First-principles data

r2SCAN gives K on In's site in InAlP2 (P-4m2) (remark: this charge state isn't settled) a Bader charge of the K atom in charge state +2 of 0.78 e and a Bader charge of the K atom in charge state 0 of 0.74 e.